Computed values

We ran DD-r2SCAN on carbon replacing oxygen in baddeleyite-type HfO2 (O site type: 4 × Hf at mean 2.20 Å, spin polarization 0 μB at q = 0 and 1 μB at q = -1) (remark: one charge is never the lowest (negative U); a lower electronic state was found; such values missed their lab check) and found that its optical ionization energy (vertical) for electron detrapping from charge -1 is 5.45 eV. When rhodium replacing gallium in indium gallium zinc oxide InGaZnO4 (P2/m) (cation-ordered cell, M = 2 μB at charge 0, M = 1 μB at charge -1) is calculated with HSE06 hybrid DFT (remark: such energies were too low in their lab check), the optical ionization energy (vertical) for electron detrapping from charge -1 is 1.10 eV and the vertical optical emission energy, defect to valence band, charge -1 before capture is 1.92 eV. We ran HSE06 hybrid DFT on a phosphorus monovacancy in ZB InP (net spin moment: 1 μB for charge 0, 0 μB for charge -1) (remark: one charge is never the lowest (negative U); such energies were too low in their lab check) and found that its optical ionization energy (vertical) for electron detrapping from charge -1 is 0.77 eV and its vertical optical emission energy, defect to valence band, charge -1 before capture is 0.58 eV. When phosphorus replacing silicon in beta-Si3N4 (P63/m) (net spin moment: 1 μB for charge -2, 0 μB for charge -3) is calculated with HISS (remark: it has rearranged away from the named sites; one charge is never the lowest (negative U); such values missed their lab check), the optical ionization energy (vertical) for electron detrapping from charge -3 is 2.79 eV, the vertical optical emission energy, defect to valence band, charge -3 before capture is 3.83 eV and the vertical valence-band-to-defect transition energy, initial charge -2 is 6.62 eV.